Computed values

According to DFT (r2SCAN), Ba3AgCdS3F3 [No. 25] has a shear modulus of 20 GPa and a Young's modulus of 53 GPa. At the hybrid DFT (HSE06) level, Cs2CuSc3Se6 [No. 150] shows a calculated band gap of 1.84 eV. According to r2SCAN+rVV10, SrBi4Te4 [P-3m1] has a volume of 35.5 Å³/atom. At the r2SCAN+rVV10 level, KNa3Ba2O4 [No. 11] shows a bulk modulus of 56 GPa. According to DFT (r2SCAN), Ca7Zn4Ge6 [No. 65] has a shear modulus of 36 GPa and a Young's modulus of 87 GPa. According to DFT (r2SCAN), In8W7Se15S7 [P-3] has a bulk modulus of 27 GPa. At the hybrid DFT (HSE06) level, Na3CdOF3 [No. 123] shows a calculated least direct gap of 4.30 eV and a calculated band gap with spin-orbit coupling of 2.16 eV. At the hybrid DFT (HSE06) level, spinel MgGa2O4 [Fd-3m] shows a complexity factor of the electrons in HSE06 of 1, an electron mass in HSE06, in the lightest direction of 0.31 mₑ, an electron mass in HSE06, in the heaviest direction of 0.31 mₑ, a least vertical distance from the electrons' band to the next, near its edge, in HSE06 of 2.89 eV, an assured complexity factor of the electrons in HSE06 of 1 and an assured density-of-states mass of the electrons in HSE06 of 0.31 mₑ. According to DFT (r2SCAN), Sc5Zr2Ta3Os10 [No. 139] has a volume of 16.4 Å³/atom. At the r2SCAN+rVV10 level, the (01-12) surface of CuAlS2 [P3m1] shows a surface energy of 0.58 J/m2. According to DFT (r2SCAN), ZnHfZrN3 [No. 8] has a volume of 13.3 Å³/atom. At the DFT-PBEsol level, BaLaY4O8 [No. 31] shows a density of 6.14 g/cm³, an energy above competing phases of 46 meV/atom and a states at Fermi level of 0.11 per eV per atom. According to r2SCAN+U, NiAs2O4 [No. 135] has a mean surface energy of the equilibrium shape of 0.44 J/m², a share of the equilibrium shape on its main form of face of 52 %, a flatness of the equilibrium shape of 1, an elongation of the equilibrium shape of 1.84, a sphericity of the equilibrium shape of 0.86 and a formation energy of a 5 nm particle of -1.306 eV per atom. At the DFT (r2SCAN) level, ZrCu2Si2 [No. 63] shows a net magnetic moment of 0.00 μB/atom. At the r2SCAN+rVV10 level, Tl2CuVSe4 [C2/c] shows a net magnetic moment of 0.00 μB/atom. At the DFT (r2SCAN) level, CsAuSn15Te15 [No. 1] shows a volume of 33.4 Å³/atom.